With DFT (LDA), we obtain for layered hexagonal (held flat) GaN with Li on 16.7% of the cation sites and Nb on 16.7% of the cation sites (stress-free, one quasi-random Ga32Li8Nb8N48 cell) (remark: not checked against measurements; a structure wasn't relaxed in its final electronic state; a structure has almost no gap, so the k-mesh may be too coarse) a ΔE relative to wurtzite of 149.1 meV per formula unit.